DFT results

tantalum oxide Ta2O5 in Cmmm, -2.4% uniaxial strain along [001], other dimensions held; PBE; energy relative to the unstrained cell 19.05 meV/atom; uniaxial stress, positive in tension -17.72 GPa
Cs2LiIrC6N6 in Fm-3m, +3.6% biaxial strain in the (001) plane, other dimensions held; MACE-MPA-0 (machine-learned potential); energy relative to the unstrained cell 10.92 meV/atom; mean in-plane stress, positive in tension 1.945 GPa
Sb2SeTe2, sheet, +3% biaxial strain in its plane; PET-OMat-S (machine-learned potential); energy relative to the unstrained cell 12.07 meV/atom; mean in-plane stress, positive in tension 1.931 N/m
intermetallic MnFe in P4/nmm, +1.5% biaxial strain in the (001) plane, other dimensions held; MEAM (force field); energy relative to the unstrained cell 5.285 meV/atom; mean in-plane stress, positive in tension 4.517 GPa